First-principles data

Within r2SCAN meta-GGA, TlSrHfTaO6 in P4/nmm is found to have an ε_elec from r2SCAN of 5.07.
Within r2SCAN meta-GGA, AsKS2 in Cc is found to have an ε_elec from r2SCAN of 4.36.
ClK2NaSe2Te in Amm2 was studied in r2SCAN meta-GGA, where its ε_elec from r2SCAN equals 4.06.
Within r2SCAN meta-GGA, wurtzite-derived N3PZn2 is found to have an ε_elec from r2SCAN of 5.01.
Within r2SCAN meta-GGA, GaAlO3 in R-3 is found to have an ε_elec from r2SCAN of 3.50.
Within r2SCAN meta-GGA, S5SeTi3 in Pmn21 is found to have an ε_elec from r2SCAN of 18.04.
Within r2SCAN meta-GGA, La2TaNbO8 in Cm is found to have an ε_elec from r2SCAN of 4.86.
Al6Mg5O14 in P-1 was studied in r2SCAN meta-GGA, where its ε_elec from r2SCAN equals 2.94.
Within r2SCAN meta-GGA, Cs3F6Sb in R3 is found to have an ε_elec from r2SCAN of 2.41.
Within r2SCAN meta-GGA, ClInO3Se in Pnma is found to have an ε_elec from r2SCAN of 3.52.
Within r2SCAN meta-GGA, Ga2P4SnZn in I-42m is found to have an ε_elec from r2SCAN of 9.96.
barium hexafluorotitanate in R-3m was studied in r2SCAN meta-GGA, where its ε_elec from r2SCAN equals 2.56.
sodium metavanadate in R3c was studied in r2SCAN meta-GGA, where its ε_elec from r2SCAN equals 5.23.
Ge2I2Te in R-3m was studied in r2SCAN meta-GGA, where its ε_elec from r2SCAN equals 13.57.
Within r2SCAN meta-GGA, ordered Hf0.875Ti0.125O2 in P1 is found to have an ε_elec from r2SCAN of 4.94.
As5K2LiSi4Te2 in Cmc21 was studied in r2SCAN meta-GGA, where its ε_elec from r2SCAN equals 7.35.
S2SeZr in P21/m was studied in r2SCAN meta-GGA, where its ε_elec from r2SCAN equals 8.20.
AlO3Rh in R3c was studied in r2SCAN meta-GGA, where its ε_elec from r2SCAN equals 6.96.
In2Al3Sb5 in Cmc21 was studied in r2SCAN meta-GGA, where its ε_elec from r2SCAN equals 11.20.
magnesium metagermanate ilmenite was studied in r2SCAN meta-GGA, where its ε_elec from r2SCAN equals 3.38.
Within r2SCAN meta-GGA, stannite CuZn2GaSe4 in I-42m is found to have an ε_elec from r2SCAN of 7.62.
AsGaSeSi in R3m was studied in r2SCAN meta-GGA, where its ε_elec from r2SCAN equals 8.12.
Within r2SCAN meta-GGA, titanium dioxide in Pbcn is found to have an ε_elec from r2SCAN of 6.86. Measurements on TiO2 (rutile, P42/mnm) find an electronic permittivity of 7.
Within r2SCAN meta-GGA, IrSeSi in P21/c is found to have an ε_elec from r2SCAN of 14.73.